Simulation summary

## t-ZrO2
GW (G0W0@PBE) results
computed direct gap Eg,dir: 5.640 eV
measured: ZrO2 (tetragonal, P42/nmc): smallest direct gap = 5.87 eV (film, nanostructure, 5 nm layers in Al2O3 nanolaminate, Al2O3 absorption subtracted, optical transmission and reflection)

## Hf2ZrS6 (C2/m), -3% biaxial strain in the (001) plane
PET-OMat-S+D3(BJ) (machine-learned potential) results
remark: without LO-TO splitting
maximum zone-center phonon frequency (no LO-TO splitting): 349 1/cm